Computed values

Within rev-vdW-DF2//r2SCAN+rVV10, the reaction Ag* + Cl* + Hhfac(g) → Ag(hfac)* + HCl(g) at a top Ag atom (originally bonded to 4 Cl) on (100) AgCl surface (1.81 nm² cell) (remark: not checked against measurements; includes a rearrangement of the surface; the whole slab distorted, so it may not be the real surface) is found to have a reaction energy of the ligand's uptake of 0.84 eV.
The reaction Sn* + DME(g) → Sn(DME)* (DME = 1,2-dimethoxyethane) at a top Sn atom (originally bonded to 5 O and 1 F) on fluorinated rutile SnO2(110) (9.3 F/nm²) (1.29 nm² cell) was studied in HSE06-D3(BJ)//r2SCAN+rVV10 (remark: not checked against measurements; a state may be metastable; sensitive to the slab's thickness), where its reaction energy of the ligand's uptake equals 1.10 eV.
The reaction Hf(C2H5)2* + F* + C2H6(g) → Hf(C2H5)3* + HF(g) at a top Hf atom (originally bonded to 6 F) on (-111) HfF4 surface (1.78 nm² cell) was studied in RPBE//r2SCAN+rVV10 (remark: not checked against measurements), where its reaction energy of the ligand's uptake equals 3.11 eV.
Within HSE06-D3(BJ)//r2SCAN+rVV10, the reaction Cd* + F* + HI(g) → CdI* + HF(g) at a top Cd atom (originally bonded to 7 F) on (111) CdF2 surface (1.50 nm² cell) (remark: not checked against measurements) is found to have a reaction energy of the ligand's uptake of -1.48 eV.
Within r2SCAN+rVV10, the reaction Al* + F* + iPrOH(g) → Al(OiPr)* + HF(g) at the added Al atom (originally bonded to 5 F) on α-AlF3(01-12) plus one AlF3 unit (1.92 nm² cell) (remark: not checked against measurements) is found to have a reaction energy of the ligand's uptake of -0.15 eV.
Within RPBE//r2SCAN+rVV10, the reaction Zr* + F* + HI(g) → ZrI* + HF(g) at a top Zr atom (originally bonded to 6 F; already out on the surface, 6.4 Å from its lattice site) on fluorinated (-111) facet of m-ZrO2 carrying 18.0 F per square nanometre (in a rebuilt form of the surface, 1.33 nm² cell) (remark: not checked against measurements; the surface has many rebuilt forms, and lower ones may exist; the surface is metastable, as it has a lower form) is found to have a reaction energy of the ligand's uptake of 0.50 eV.
The reaction Ga* + en(g) → Ga(en)* (en = ethylenediamine) at a top Ga atom (originally bonded to 5 F) on fivefold site of GaF3(01-12) (2.01 nm² cell) was studied in rev-vdW-DF2//r2SCAN+rVV10 (remark: not checked against measurements), where its reaction energy of the ligand's uptake equals -3.13 eV.
Within r2SCAN+rVV10, the reaction Zr(CH3COO)2* + F* + CH3COOH(g) → Zr(CH3COO)3* + HF(g) at the added Zr atom (originally bonded to 6 F) on β-ZrF4(100) carrying one extra ZrF4 formula unit (1.54 nm² cell) (remark: not checked against measurements; crowded by its periodic images) is found to have a reaction energy of the ligand's uptake of -0.47 eV.
The reaction Cu(OH)* + Cl* + H2O(g) → Cu(OH)2* + HCl(g) at a top Cu atom (originally bonded to 4 Cl) on (001) CuCl2 surface (1.67 nm² cell) was studied in rev-vdW-DF2//r2SCAN+rVV10 (remark: not checked against measurements; a lower magnetic state may exist; its electronic state is in doubt), where its reaction energy of the ligand's uptake equals 0.51 eV.
The reaction Zn* + F* + Hacac(g) → Zn(acac)* + HF(g) at a top Zn atom (originally bonded to 5 F) on (101) ZnF2 surface (1.32 nm² cell) was studied in HSE06-D3(BJ)//r2SCAN+rVV10 (remark: not checked against measurements), where its reaction energy of the ligand's uptake equals -0.48 eV.
The reaction Mn* + Cl* + CF3COOH(g) → Mn(CF3COO)* + HCl(g) at a top Mn atom (originally bonded to 5 Cl) on (10-14) MnCl2 surface (1.58 nm² cell) was studied in HSE06-D3(BJ)//r2SCAN+rVV10 (remark: not checked against measurements), where its reaction energy of the ligand's uptake equals 0.27 eV.
Within r2SCAN+rVV10, the reaction Sc* + PEt3(g) → Sc(PEt3)* at a top Sc atom (originally bonded to 5 F) on ScF3(100) at its fivefold site (1.62 nm² cell) (remark: not checked against measurements; includes a rearrangement of the surface) is found to have a reaction energy of the ligand's uptake of -1.86 eV.
The reaction Mg* + Cl* + Htfac(g) → Mg(tfac)* + HCl(g) (tfac = trifluoroacetylacetonate) at a top Mg atom (originally bonded to 5 Cl) on (10-14) MgCl2 surface (1.56 nm² cell) was studied in ωB97M-V//r2SCAN+rVV10 (remark: not checked against measurements), where its reaction energy of the ligand's uptake equals -0.20 eV.
The reaction Al* + F* + Zn(C2H5)2(g) → Al(C2H5)* + ZnF(C2H5)(g) at a top Al atom (originally bonded to 3 F and 3 O) on fluorinated α-phase Al2O3(0001) with 10.2 F per square nanometre (in a rebuilt form of the surface, 1.37 nm² cell) was studied in r2SCAN+rVV10 (remark: not checked against measurements; a state may be metastable; the surface has many rebuilt forms, and lower ones may exist), where its reaction energy of the ligand's uptake equals 0.69 eV.
The reaction YCl3(N2H4)* + N2H4(g) → YCl3(N2H4)2* at a top Y atom (originally bonded to 5 O) on clean bixbyite Y2O3(111) (1.94 nm² cell) was studied in ωB97M-V//r2SCAN+rVV10 (remark: not checked against measurements; a state may be metastable), where its reaction energy of the ligand's uptake equals -0.93 eV.
Within r2SCAN+rVV10, the reaction Ga* + Cl* + iPrOH(g) → Ga(OiPr)* + HCl(g) at a top Ga atom (originally bonded to 3 N and 2 Cl) on GaN(0001), with three Cl for every four top Ga atoms (1.05 nm² cell) (remark: not checked against measurements; the polar slab has an unscreened field) is found to have a reaction energy of the ligand's uptake of 0.37 eV.